Simulation summary

At the DFT (r2SCAN) level, the recoil ejection of Cl from the surface of Si(111) with one chemisorbed chlorine atom on every atop site (PKA: outermost Cl with 1 Cl–Si bond to the surface, direction: outward normal, cell: 1.15 nm², temperature: 0 K) (remark: Bader's method divides the host's own bonds unreliably) shows a mean Bader charge of the Si bonded to it (before the kick) of 0.76 e.